Calculated properties

Q: What does r2SCAN meta-GGA give for Au6Zn2Ge in #12?
A: The calculated band gap is 0.00 eV.

Q: What does r2SCAN meta-GGA give for InGaSn in #69?
A: The calculated band gap is 0.00 eV.